First-principles data

Task: estimate the RPBE at r2SCAN's lattice result for Al on Si's site in β-Si3N4 [P63/m] (charge -1, Cs symmetry).
Answer: average Al–N bond length over 4 bonds to the defect Al 1.828 Å